First-principles data

TASK predicts that tetragonal ordered Al0.5Ga0.5P [P-4m2] has an effective mass of electrons of 0.41 m₀.
DFT (LDA) predicts that hexagonal MoSSe [P-6m2] (ε_[11-20] = +3%, uniaxial) has an effective mass of electrons of 0.60 m₀.
DFT-PBE predicts that orthorhombic PbCl2 ((010) plane strained biaxially by +3.6%) has an effective mass of electrons of 0.94 m₀.
DFT-PBEsol predicts that tetragonal Na2Zn2SiSe [P4mm] (remark: doubtful: the gap is so narrow that the bands may be inverted) has an effective mass of electrons of 0.12 m₀.
PBEsol+U predicts that orthorhombic HgTiO3 [Imma] has an effective mass of electrons of 0.41 m₀.
rev-vdW-DF2 gives trigonal ordered MoS0.5Te1.5 [P3m1] ((0001) plane strained biaxially by -1%) (remark: doubtful) an effective mass of electrons of 0.52 m₀.
DFT-r2SCAN gives PbCaTi2O6 [P4/mmm] (remark: doubtful) an effective mass of electrons of 0.66 m₀.
DFT-PBEsol gives monoclinic GeSi2N4 [Pm] (under biaxial strain of +1.5% in the (100) plane, other dimensions fixed) an effective mass of electrons of 0.38 m₀.
DFT-r2SCAN predicts that Sr2HfSnO6 [I4/m] has an effective mass of electrons of 0.40 m₀.
GFN1-xTB (tight binding) gives willemite-II Si3N4 [I-43d] (+1.5% uniaxial strain along [111]) an effective mass of electrons of 0.78 m₀. As measured, Si3N4 (amorphous) has an electron mass of 0.5 m_e (film, approximate value).
GFN1-xTB (tight binding) gives monoclinic ordered W0.5Mo0.5S1.75Se0.25 [Pm] ((001) plane strained biaxially by -1.5%) (remark: doubtful: it relaxed to a cell whose proportions differ from the given one's by over 8%) an effective mass of electrons of 1.13 m₀.
DFT-r2SCAN predicts that orthorhombic NaLaZr2O6 [Pmma] (ordered Pmma structure with 67% unlike-atom pairs) (remark: doubtful) has an effective mass of electrons of 0.76 m₀.